Computed values

Q: What does rev-vdW-DF2//r²SCAN+rVV10 give for the etch step *MoO2F + *F → MoO2F2(g) (the Mo is an adatom, and takes F from the terrace) on Mo(110) bearing 3.6 terrace F per nm² (periodic surface cell, 1.12 nm² in area) (remark: not checked against measurements; the initial surface has a lower form)?
A: The reaction energy (to the separated products) is 4.00 eV, the reaction energy (to the adsorbed products, before desorption) is 0.18 eV and the reaction energy (to the adsorbed product in its lowest form found) is -0.07 eV.

Task: estimate the optB88-vdW//r²SCAN+rVV10 result for the reaction MoCl5 → MoCl4* + Cl* at a full inhibitor layer of (dimethylamino)trimethylsilane (bound by SiMe3(NMe2) + H* → SiC3H9* + C2H7N; 2.5 per nm²) on disordered RuO2 layer on Ru(0001), with 3.8 OH per nm² (a model of ruthenium's native oxide) (1.57 nm² cell) (remark: not checked against measurements; its electronic state is in doubt; one patch of a glass that a learned potential made).
Answer: reaction energy (from the separated reactants to the adsorbed products) -0.39 eV

Q: What does RPBE//rev-vdW-DF2 give for CH2CC(a) → CHCC(a) + H(a) on the W(110) facet (remark: not checked against measurements)?
A: The reaction energy (each species adsorbed separately) is -0.15 eV.

Q: What does RPBE//rev-vdW-DF2 give for the reaction Ti(CH3)(Cp)* → Ti(CH3)* + (Cp)* on Al-terminated Al3Ti(110) (remark: this method puts whole depositions too far uphill)?
A: The reaction energy (each species adsorbed separately) is 1.19 eV.

Task: estimate the r²SCAN+rVV10 result for the reaction N-H* + MoO2Cl2 → N-MoO2Cl* + HCl at a full inhibitor layer of butyltrihydroxysilane (bound by Si(nBu)(OH)3 + NH2* → SiC4H11O3* + NH3; 3.4 per nm²), less one molecule per cell, on amorphous Si3N4 with 4.3 NH2 and 4.3 NH per 100 Å² of surface (1.16 nm² of surface per supercell) (remark: not checked against measurements; its edge-sharing tetrahedra may be unusually reactive; one patch of a glass that a learned potential made; the reference layer relaxed to a lower form; the separated products may be too high; the slab has a lower form).
Answer: reaction energy (from the separated reactants to the separated products) 0.00 eV

Task: estimate the rev-vdW-DF2 result for the reaction Ir(CH2CHCHCH2)(Cp)* + O* → Ir(CH2CHCHCH2)* + cyclo[CH(O)CHCHCHCH]* on Ir(111) (remark: this method puts whole depositions too far uphill).
Answer: reaction energy (each species adsorbed separately) -2.54 eV

Task: estimate the rev-vdW-DF2//r²SCAN+rVV10 result for the reaction H* + H* → H2(g) (recombinative desorption) with one atom from each of two neighbouring top atoms that aren't dimerised (GeH-H and GeH-H) on H-covered Si(001)-2×1, with its top layer of Ge (slab model with a 2.36 nm² lateral cell) (remark: not checked against measurements).
Answer: reaction energy (to the separated products) -0.13 eV, reaction energy (to the adsorbed products, before desorption) -0.17 eV and desorption energy of the gaseous product 0.04 eV

Task: estimate the RPBE//rev-vdW-DF2 result for NH3_ads + F_ads → NH2_ads + HF_ads on Mo2N(001) (β phase, Mo/N-terminated) (remark: not checked against measurements; the program warned about an electronic state).
Answer: reaction energy (each species adsorbed separately) 1.29 eV

Q: What does optB88-vdW//r²SCAN+rVV10 give for the reaction SiMe2(C2H4CF3)(NMe2) → SiMe2(C2H4CF3)* + NMe2* (SiMe2(C2H4CF3)(NMe2) = (dimethylamino)dimethyl(3,3,3-trifluoropropyl)silane) on bare Ru(0001) (1.01 nm² cell) (remark: not checked against measurements)?
A: The reaction energy (from the separated reactants to the adsorbed products, with the surface annealed) is -1.81 eV.

Task: estimate the r²SCAN+rVV10//rev-vdW-DF2 result for cyclo[CH(SiCl)CHCHCHCH]* ⟶ cyclo[CH(Si)CHCHCHCH]* + Cl* on CoSi2(111) with Si termination (remark: not checked against measurements).
Answer: reaction energy (each species adsorbed separately) -0.15 eV

Q: What does HSE06-D3(BJ)//r²SCAN+rVV10 give for the reaction O-H* + PH3 → O-PH2* + H2 on amorphous SiO2 after drying, with exposed, strained Si and a free OH coverage of 1.4 per nm² (1.45 nm² of surface per supercell) (remark: not checked against measurements; one patch of a glass that a learned potential made; other bonds change too; the slab has a lower form)?
A: The reaction energy (from the separated reactants to the adsorbed products) is 0.14 eV, the reaction energy (from the separated reactants to the separated products) is 0.17 eV and the desorption energy of the gaseous product is 0.04 eV.

Task: estimate the optB88-vdW//rev-vdW-DF2 result for the reaction cyclo[CH(SiCl)CHCHCHCH]* → cyclo[CH(Si)CHCHCHCH]* + Cl* on Si/Ti-terminated C54-TiSi2(131) (axes a < b < c) (remark: not checked against measurements).
Answer: reaction energy (each species adsorbed separately) -1.02 eV